| Compound | System | Theory | Remark | Result |
|---|---|---|---|---|
| elementary step ZrHI₃* → ZrI₃* + H* on D0₂₃-type ZrAl₃(110) with Al termination | - | rev-vdW-DF2 | this method missed its lab check | forward barrier Ea,fwd, referenced to the adsorbed reactant 0.52 eV |
| the reaction Hf(CH3)(NH3)Cp2* → Hf(CH3)(NH2)Cp2* + H* on Hf/N-terminated HfN(100) | - | r²SCAN+rVV10//rev-vdW-DF2 | the same calculation in rev-vdW-DF2 missed its lab check | forward barrier Ea,fwd, referenced to the adsorbed reactant 0.72 eV |
| reaction Rh(EtCp)(cod)* → Rh(cod)* + (EtCp)* on Rh(211) | cod: 1,5-cyclooctadiene | r²SCAN+rVV10//rev-vdW-DF2 | the same calculation in rev-vdW-DF2 missed its lab check; an adsorbate's ring lies on the surface, and has nearly left its metal; the barrier may be far too high, as the path may not begin at the reactant's lowest pose; the slab's lower magnetic state isn't used | forward barrier Ea,fwd, referenced to the adsorbed reactant 0.51 eV |
| the reaction CH3CH(CH3)NCHCNC(CH3)CH3* → CH3CH(CH2)NCHCNC(CH3)CH3* + H* on Co/Si-terminated CoSi2(110) | - | r²SCAN+rVV10//rev-vdW-DF2 | the same calculation in rev-vdW-DF2 missed its lab check | forward barrier Ea,fwd, referenced to the adsorbed reactant 0.83 eV |
| the reaction MoH2Cp2* → MoHCp2* + H* on Mo(321) | - | rev-vdW-DF2 | this method missed its lab check; an adsorbate's ring lies on the surface, and has nearly left its metal; the barrier may be too low, as DFT didn't follow the whole path; it probably has a faster way to split | forward barrier Ea,fwd, referenced to the adsorbed reactant 0.08 eV |
| the reaction AlH(Cp)* → AlH* + (Cp)* on Al-terminated Ni2Al3(10-11) | - | RPBE//rev-vdW-DF2 | - | forward barrier Ea,fwd, referenced to the adsorbed reactant 0.38 eV |
| elementary step Si₂H₆* → SiH₃SiH₂* + H* on the Co/Si-terminated CoSi(100) surface precovered by 0.6 iPr-dad nm⁻² | 1.56 nm² cell, iPr-dad: 1,4-diisopropyl-1,4-diazabutadiene | rev-vdW-DF2 | this method missed its lab check on clean surfaces' barriers; it may split as it lands | forward barrier Ea,fwd, referenced to the adsorbed reactant 0.29 eV |
| reaction iPr-amd* → CH3CH(CH3)NC(CH3)NC(CH3)CH3* + H* on Al-terminated NiAl(100) | iPr-amd: N,N'-diisopropylacetamidinate | RPBE//rev-vdW-DF2 | - | forward barrier Ea,fwd, referenced to the adsorbed reactant 1.07 eV |
| SiH₂Cl₂* → SiHCl₂* + H* on Ni/Si-terminated NiSi(111) with 1.3 iPr-amd per nm² | 1.54 nm² cell, iPr-amd: N,N'-diisopropylacetamidinate | RPBE//rev-vdW-DF2 | the saddle is mainly another motion than the bond's breaking; the reactant is unbound in this method, so this means little | forward barrier Ea,fwd, referenced to the adsorbed reactant 0.52 eV |
| reaction Ru(C2H5)Cp(CO)2* → Ru(C2H5)Cp(CO)* + CO* on Ru(0001) precovered with 5.0 O per nm² | slab area 1.59 × 10⁻¹⁴ cm² per cell | optB88-vdW//rev-vdW-DF2 | the same calculation in rev-vdW-DF2 missed its lab check on clean surfaces' barriers | forward barrier Ea,fwd, referenced to the adsorbed reactant 0.06 eV; ETS relative to the gas-phase reactant -2.09 eV; TS energy shift, covered minus clean surface, gas-referenced 0.50 eV |
| elementary step cyclo[C(CC)CCHCHCH]_ads → CCHCHCHCCC_ads at the Al/Ru-terminated RuAl(110) surface | - | rev-vdW-DF2 | this method missed its lab check | forward barrier Ea,fwd, referenced to the adsorbed reactant 1.02 eV |
| H transfer to the surface (SiH₃CH₃* → SiH₂CH₃* + H*) on the Si-terminated NbSi₂(101̄2) slab with a preadsorbed Br layer of 6.5 atoms nm⁻² | slab area 1.53 × 10⁻¹⁴ cm² per cell | optB88-vdW//rev-vdW-DF2 | the same calculation in rev-vdW-DF2 missed its lab check on clean surfaces' barriers; the surface itself rearranges; an adsorbed state may be short-lived | forward barrier Ea,fwd, referenced to the adsorbed reactant 0.88 eV |
| the reaction SiH2Cl2* → SiH2Cl* + Cl* on Si-terminated tetragonal WSi2(112) precovered with 6.4 Br per nm² | 1.24 nm² cell | RPBE//rev-vdW-DF2 | the surface itself rearranges; an adsorbed state may be short-lived; the layer has a lower arrangement that the search missed; the reactant is unbound in this method, so this means little | forward barrier Ea,fwd, referenced to the adsorbed reactant 2.87 eV |
| the reaction SiH2Cl2* → SiHCl2* + H* on Si-terminated C54-TiSi2(111) precovered with 10.3 CH3 per nm² | 1.36 nm² cell | optB88-vdW//rev-vdW-DF2 | the same calculation in rev-vdW-DF2 missed its lab check on clean surfaces' barriers; the surface itself rearranges; the layer rearranges into a lower form than its reference; an adsorbed state may be short-lived; the layer has a lower arrangement that the search missed; counts from the reactant's rearranged layer; may include a further rebuilding of the surface; the barrier may be too low, as DFT didn't follow the whole path | forward barrier Ea,fwd, referenced to the adsorbed reactant 1.78 eV |
| the reaction SiH3SiH* → SiH3* + SiH* on Si/Ti-terminated Ti5Si3(0001) | - | RPBE//rev-vdW-DF2 | the program warned about an electronic state; an earlier saddle may be higher | forward barrier Ea,fwd, referenced to the adsorbed reactant 0.44 eV |
| Ir(acac)(CO)₂* → Ir(CH₃C(O)CC(CH₃)O)(CO)₂* + H* on Ir(211) with 2.2 preadsorbed Si atoms per nm² | 1.82 nm² cell, acac: acetylacetonate | RPBE//rev-vdW-DF2 | - | forward barrier Ea,fwd, referenced to the adsorbed reactant 0.34 eV; ETS relative to the gas-phase reactant -0.59 eV |